DFT results

crystal; case; method; remark; stable charge state q at EF = EV (4H-SiC) [e]; stable charge state at the CBM of 4H-SiC [e]
C on Si's site near the interface of nitrided SiO2 on the polar faces of 4H-SiC; 0.7 Å into the 4H-SiC from interface 1, the Si face, (0001), of 4H-SiC against nitrided SiO2, at a site bonded to 3 C + 1 N; HSE06; "one site in one model; shallow levels aren't counted"; 1; -2